6-layer MoS2 with AbA BcB CaC AbA BcB CaC stacking, sites lettered from the bottom, anions in capitals; r²SCAN+rVV10 (remark: not checked against measurements); site-averaged electrostatic potential difference φ_2 − φ_1 (layers indexed bottom to top): -46.6 mV; interlayer electron transfer from layer 1 up to layer 2: 1.67 ×10¹² cm⁻²; site-averaged electrostatic potential difference φ_3 − φ_2 (layers indexed bottom to top): -55.8 mV; interlayer electron transfer from layer 2 up to layer 3: 1.76 ×10¹² cm⁻²; site-averaged electrostatic potential difference φ_4 − φ_3 (layers indexed bottom to top): -56.5 mV; interlayer electron transfer from layer 3 up to layer 4: 1.77 ×10¹² cm⁻²
a 5-layer stack of WS2 in AbA BcB CaC BcB CbC stacking, sites lettered from the bottom, anions in capitals; LDA (remark: not checked against measurements); site-averaged electrostatic potential difference φ_2 − φ_1 (layers indexed bottom to top): -66.7 mV; site-averaged electrostatic potential difference φ_3 − φ_2 (layers indexed bottom to top): -77.7 mV; site-averaged electrostatic potential difference φ_4 − φ_3 (layers indexed bottom to top): 76.6 mV; site-averaged electrostatic potential difference φ_5 − φ_4 (layers indexed bottom to top): -12.2 mV